Calculated properties

Compound	Case	Functional	Remark	Quadrupole coupling C_Q of ¹⁷O [MHz]
amorphous InGaZnO4 (a-InGaZnO4)	O atom (bonded to 1 In, 1 Ga and 1 Zn; 3.66 Å from the defect) at interstitial H (charge +1; as a hydroxyl; nearest metals Zn at 2.5 Å, In at 2.6 Å, Ga at 3.0 Å, In at 3.0 Å and In at 3.2 Å)	HSE06 on r2SCAN geometries	such values missed their lab check; a learned potential made the glass; includes a lasting rearrangement of the glass	3.91